Calculated properties

compound, symmetry, case, theory, computed energy band gap [eV], expt.
GaInAs2, Pmc21, "(110) surface, 7.2 Å film", optB88-vdW, 1.06, "bulk Ga0.5In0.5As (alloy, F-43m): band gap 0.75 eV"